Calculated properties

At the LC-ωPBE-D3(BJ)/SMD//B3LYP-D4 level, Si-O bond breaking by acid hydrolysis (H3O⁺, aqueous) in the Si(OSiH3)F2-OSiH3 cluster model of SiO2 (explicit solvation by 3 further H2O, 1 mol dm⁻³ etchant, by an associative mechanism) (remark: this method missed its lab check; probably too high, as the hydronium must stay beside the bond) shows a ΔG‡ for H transfer via TS3 measured from the separated reactants at 25 °C of 76.3 kJ/mol, a G_rel of the 4th intermediate (adduct, 25 °C, separated reactants as reference) of 74.8 kJ/mol, a relative Gibbs energy of intermediate 5 (adduct, 25 °C, separated reactants = 0) of 72.0 kJ/mol, a Gibbs free energy change at 25 °C on going from the separated reactants to transition state 4 (breaking of the Si-O bond) of 81.2 kJ/mol and a ΔG of the product complex vs. separated reactants (25 °C) of 55.3 kJ/mol.

According to ωB97M-V/SMD//B3LYP-D4, the aqueous cleavage of the Si-O bond of Si(OH)F2-OSiH3 (a cluster model of SiO2) by acid hydrolysis with H3O⁺ (3 further explicit waters, etchant at 1 mol/L, associative path) (remark: this method missed its lab check; in ωB97M-V/SMD it lies below a neighboring minimum, so is no barrier from that side; probably too high, as the hydronium must stay beside the bond) has a ΔG‡ for H transfer via TS3 measured from the separated reactants at 25 °C of 69.4 kJ/mol.

At the ωB97M-V/SMD//B3LYP-D4 level, the reaction of SiH2(NH2)-NHSiH3 (H-rich nitride or polysilazane model cluster) with liquid water to break the Si–N bond (3 additional explicit water molecules, pure water, associative mechanism) (remark: this method missed its lab check; in ωB97M-V/SMD it lies below a neighboring minimum, so is no barrier from that side) shows a ΔG‡ for H transfer via TS3 measured from the separated reactants at 25 °C of 21.0 kJ/mol.

At the ωB97M-V/C-PCM//B3LYP-D4 level, the aqueous cleavage of the Si-N bond of Si(OH)2F-NHSiH3 (a cluster model of silicon nitride) by water (helped by H3PO4) (3 further explicit waters, etchant at 1 mol/L, associative path) (remark: this method missed its lab check; in ωB97M-V/SMD it lies below a neighboring minimum, so is no barrier from that side) shows a ΔG‡ for H transfer via TS3 measured from the separated reactants at 25 °C of 33.5 kJ/mol.

According to LC-ωPBE-D3(BJ)/SMD//B3LYP-D4, the attack of F⁻(aq) that cleaves the Al–O linkage in Al(OH)2(H2O)–OSi(OH)3 (a molecular model of aluminum silicate) (1 M etchant, 3 more waters treated explicitly, bond from the metal to the incoming group forms first) (remark: this method missed its lab check; in ωB97M-V/SMD it lies below a neighboring minimum, so is no barrier from that side; includes the metal's uptake of water; the metal may hold too few waters; forms with a further bridge, which can be much lower, were left out) has a free energy of the third transition state (Al-O bond breaking) with respect to the isolated reactants at 25 °C of -4.2 kJ/mol.

According to LC-ωPBE-D3(BJ)/SMD//B3LYP-D4, the wet-etch step in which HF2⁻(aq) cleaves the Si-Si bond of SiH3-SiH3 (cluster model of Si) (explicit solvation by 3 further H2O, 1 mol dm⁻³ etchant, by an associative mechanism) (remark: this method missed its lab check; in ωB97M-V/SMD it lies below a neighboring minimum, so is no barrier from that side) has a ΔG(25 °C) for separated reactants → TS3 (H transfer accompanying Si–F formation) of 110.4 kJ/mol and a ΔG_TS4 relative to the sum of the isolated reactants (transfer of 2 H, T = 25 °C) of 100.8 kJ/mol.

According to PBE0-D3(BJ)/SMD//B3LYP-D4, HF-induced scission of the Si–O linkage of SiH3-OH in the aqueous phase (explicit solvation by 3 further H2O, 1 mol dm⁻³ etchant, by an associative mechanism) (remark: this method missed its lab check; no saddle was found, so a constrained structure stands in for it) has a free energy of the third transition state (Si-O bond breaking) with respect to the isolated reactants at 25 °C of 14.5 kJ/mol.

At the LC-ωPBE-D3(BJ)/SMD//B3LYP-D4 level, the cleavage of the Ge–H bond in the SiGe cluster model Ge(SiH3)(OH)2-H by aqueous F⁻ (explicit solvation by 3 further H2O, 1 mol dm⁻³ etchant, by an associative mechanism) (remark: this method missed its lab check; in ωB97M-V/SMD it lies below a neighboring minimum, so is no barrier from that side) shows a ΔG‡ for H transfer via TS3 measured from the separated reactants at 25 °C of 143.7 kJ/mol.